Computed values

Compound  Symmetry  Case  Theory  Remark  Result
ScAl2N3  P3m1  neutral V_Sc, 24-atom supercell  PBEsol  -  net magnetic moment of the simulation cell (spin only) 1 μ_B; maximum spin magnetic moment on a single atom 0.470 μ_B
TiSnS4  P3m1  vanadium substituting for Sn, substituted fraction x = 1/4  LDA  doubtful: the moment doesn't fit the electron count, so bands are partly filled on this k-mesh  net magnetic moment of the simulation cell (spin only) 0.778 μ_B; maximum spin magnetic moment on a single atom 0.588 μ_B
KLaFeTaO6  P4mm  neutral V_O (site 2 of 4), 30-atom supercell  HSE06  not the ground state  net magnetic moment of the simulation cell (spin only) 11.04 μ_B; maximum spin magnetic moment on a single atom 3.378 μ_B
V2Cl3Br3  -  S_Cl in a sheet, dopant: S, 16.7%  LDA+U  -  net magnetic moment of the simulation cell (spin only) 7 μ_B; maximum spin magnetic moment on a single atom 1.935 μ_B
orthorhombic magnesium silicon nitride  -  Ga_Si, substituted fraction x = 1/8  RPBE  doubtful: the moment doesn't fit the electron count, so bands are partly filled on this k-mesh  net magnetic moment of the simulation cell (spin only) 0.852 μ_B; maximum spin magnetic moment on a single atom 0.118 μ_B
NaLiC2  Imm2  Ca_Li, substituted fraction x = 1/8  LDA  doubtful  net magnetic moment of the simulation cell (spin only) 0.001 μ_B; maximum spin magnetic moment on a single atom 0.000 μ_B
HfGeTe4  Cmc21  neutral Ge_i, 36-atom supercell  HSE06  doubtful  net magnetic moment of the simulation cell (spin only) 2 μ_B
GeSi2N4  P21/m  neutral V_N (site 4 of 4), 28-atom supercell  LDA  doubtful  net magnetic moment of the simulation cell (spin only) 0.001 μ_B; maximum spin magnetic moment on a single atom 0.000 μ_B